{"compound": "hydroxylated monoclinic HfO2(-111), with 2.3 terminal OH, 2.3 bridging OH and 2.3 H2O per nm²", "system": "one impact of a neutral 50 eV Ar atom, incident along the normal, aimed at a point 0.1 Å from the highest Hf atom, on a line that passes 1.78 Å from O 1.0 Å below the top and 0.10 Å from Hf 2.1 Å below the top, slab at 0 K, depths below the host's highest atom, negative above it", "method": "r2SCAN molecular dynamics", "remark": "the pseudopotentials make the closest collision's repulsion too high; the total energy wasn't well conserved; one trajectory, not a mean", "potential energy change at 0.8 fs [eV]": -0.03, "potential energy change at 5 fs [eV]": -0.03, "potential energy change at 9.2 fs [eV]": 0.17, "potential energy change at 13.4 fs [eV]": 1.41, "potential energy change at 17.6 fs [eV]": 8.96, "potential energy change at 23.1 fs [eV]": 40.55}
{"compound": "rearranged form of fluorinated wurtzite ZnO(10-10), with F", "system": "recoil ejection of F from the surface, 7.238 eV primary knock-on atom F, 1.93 Å deeper than the outermost atom, 3 F–Zn bonds to the slab, directed along the normal toward vacuum, 1.34 nm² cell, 0 K, one simulation", "method": "r2SCAN molecular dynamics", "potential energy change at 64.09 fs [eV]": 5.94, "potential energy change at 81.53 fs [eV]": 6.21}
{"compound": "GaN(0001), with three Cl for every four top Ga atoms", "system": "one impact of a neutral 15 eV Ar atom, incident along the normal, aimed at a point 0.1 Å from the highest Ga atom, on a line that passes 1.78 Å from Cl 1.8 Å above the top and 1.85 Å from Cl 1.8 Å above the top, slab at 0 K, depths below the host's highest atom, negative above it", "method": "r2SCAN molecular dynamics", "remark": "one trajectory, not a mean", "potential energy change at 1.3 fs [eV]": -0.03, "potential energy change at 8.9 fs [eV]": 0.08, "potential energy change at 16.6 fs [eV]": 0.87, "potential energy change at 24.8 fs [eV]": 3.63, "potential energy change at 30.4 fs [eV]": 5.72, "potential energy change at 34.6 fs [eV]": 6.12}
{"compound": "bare (110) face of W", "system": "one impact of a neutral 25 eV Ne atom, incident at 90° to the surface plane, undeflected path 0.87 and 0.84 Å from W atoms at the top and 2.1 Å below it, respectively, target temperature 0 K, depth increasing inward from the highest host atom", "method": "r2SCAN molecular dynamics", "remark": "one trajectory, not a mean", "potential energy change at 0.8 fs [eV]": -0.02, "potential energy change at 5 fs [eV]": 0.02, "potential energy change at 9.3 fs [eV]": 0.33, "potential energy change at 13.5 fs [eV]": 2.06, "potential energy change at 18.3 fs [eV]": 13.62, "potential energy change at 20.5 fs [eV]": 17.43}
{"compound": "p(2×2) buckled-dimer model of the bare Si0.5Ge0.5(100) surface", "system": "recoil ejection of Si from the surface, kick along the outward normal to the Si atom, which has 3 Si-Ge and 1 Si-Si bonds to the surface and lies 1.55 Å below the highest atom, 1.22 nm² cell at 0 K, one trajectory after a recoil of 9.686 eV", "method": "r2SCAN molecular dynamics", "potential energy change at 61.34 fs [eV]": 6.21, "potential energy change at 75.01 fs [eV]": 6.85, "potential energy change at 94.04 fs [eV]": 7.48, "potential energy change at 116.33 fs [eV]": 7.94}
{"compound": "AlN(0001), with NH2 on three in four of the top Al atoms and NH3 on the rest", "system": "one impact of a neutral 50 eV Ar atom, incident along the normal, on a line that passes 0.88 Å from H 0.5 Å above the top and 0.77 Å from H 0.3 Å above the top, slab at 0 K, depths below the host's highest atom, negative above it", "method": "r2SCAN molecular dynamics", "remark": "one trajectory, not a mean", "potential energy change at 27.8 fs [eV]": 19.52, "potential energy change at 38 fs [eV]": 26.76, "potential energy change at 64.9 fs [eV]": 34.30, "potential energy change at 136.7 fs [eV]": 25.92, "potential energy change at 182.7 fs [eV]": 24.56, "potential energy change at 210.2 fs [eV]": 23.90}
{"compound": "pristine amorphous InGaZnO4 surface", "system": "one impact of a neutral 25 eV H atom, along the normal, aimed 0.1 Å from the highest In atom, closest distance of the line 1.69 Å to O at the top and 0.10 Å to In 1.2 Å below the top, with the slab at 0 K, depths taken from the host's highest atom, positive beneath, negative above", "method": "r2SCAN molecular dynamics", "remark": "the pseudopotentials make the closest collision's repulsion too high; one trajectory, not a mean; a learned potential made the glass", "potential energy change at 5.4 fs [eV]": 3.57, "potential energy change at 6.4 fs [eV]": 0.03, "potential energy change at 7.3 fs [eV]": -0.09, "potential energy change at 8.2 fs [eV]": -0.03, "potential energy change at 49.1 fs [eV]": 0.44}
{"compound": "Si(100)-(2×1), with one Br on each dimer atom", "system": "one impact of a neutral 25 eV F atom, incident along the normal, on a line that passes 0.93 Å from Br 2.1 Å above the top and 0.70 Å from Si at the top, slab at 0 K, depths below the host's highest atom, negative above it", "method": "r2SCAN molecular dynamics", "remark": "one trajectory, not a mean", "potential energy change at 26.1 fs [eV]": -0.70, "potential energy change at 30.4 fs [eV]": -0.98, "potential energy change at 44.7 fs [eV]": 13.03, "potential energy change at 68.4 fs [eV]": 4.28, "potential energy change at 160 fs [eV]": 16.00, "potential energy change at 363.5 fs [eV]": 10.67}